La6ZnIn5 [Cmmm]
functional: r2SCAN
energy width ΔE of the hyperbolic window: 0.00 eV
avg. Im ε_inter for λ from 800 to 2500 nm: 35

hexagonal LaNi4Al [P-6m2]
functional: r2SCAN
energy width ΔE of the hyperbolic window: 0.00 eV
avg. Im ε_inter for λ from 800 to 2500 nm: 48